amorphous indium-gallium oxide (1:1 In:Ga), metal with a share of the trapped electrons at an O vacancy (charge 0) / LAK on r²SCAN geometries (remark: such values missed their lab check; a learned potential made the glass; some sites may ionize in a larger cell; some sites aren't minima in HSE06; some sites include a lasting rearrangement of the glass) / ⁷¹Ga nuclear quadrupole coupling constant C_Q (mean absolute value, 30 sites with Ga in that position) 19.5 MHz / smallest magnitude of the ⁷¹Ga quadrupole coupling constant C_Q over 30 sites where the metal is Ga 8.8 MHz / maximum absolute ⁷¹Ga quadrupolar coupling constant C_Q among 30 sites where that atom is Ga 40.0 MHz / 1σ spread of the ⁷¹Ga NQCC (C_Q, absolute value) across 30 Ga-occupied sites 5.8 MHz / mean ⁷¹Ga quadrupolar coupling strength C_Q (magnitude) over 24 sites bonded to 3 O 20.2 MHz / mean ⁷¹Ga quadrupolar coupling strength C_Q (magnitude) over 6 sites bonded to 4 O 16.7 MHz